Calculated properties

Within r²SCAN, Ni3InGe2 in P6/mmm, no. 191 is found to have a bulk modulus of 144 GPa.
NiGaW2O8 in Pc, no. 7 (temperature: 300, mass of: W, mass: 96.0) was studied in Boltzmann equation in r2SCAN+U, with W's mass set to 96, where its mean width of the phonons, as a share of their frequency, at 300 K by the Boltzmann equation in r2SCAN+U, with one element's mass changed equals 1.87 %, its share of the lattice thermal conductivity that is tunnelling between modes at 300 K by the Boltzmann equation in r2SCAN+U, with one element's mass changed equals 9.05 %, its share of the heat-carrying phonons' scattering that is by four-phonon collisions at 300 K by the Boltzmann equation in r2SCAN+U, with one element's mass changed equals 4.7 % and its free path beyond which half of the heat is carried at 300 K by the Boltzmann equation in r2SCAN+U, with one element's mass changed equals 36.3 nm.
Within r2SCAN+rVV10, Sc10In3Te3 in P-62m, no. 189 is found to have a spin polarisation of the current, negative for the minority spin of 0.00 %, a root-mean-square Fermi velocity of 2.04 10⁵ m/s, a lowest plasma frequency of any direction of 1.26 eV, a resistivity times mean free path of 50.3 10⁻¹⁶ Ω m², a resistivity times mean free path, along the best axis of 33.6 10⁻¹⁶ Ω m² and a resistivity times mean free path, along the worst axis of 67.0 10⁻¹⁶ Ω m².
Within r2SCAN+U, Y3MoO7 in C2221 (remark: the magnetic order is undecided) is found to have a net moment of 0.09 μB per atom.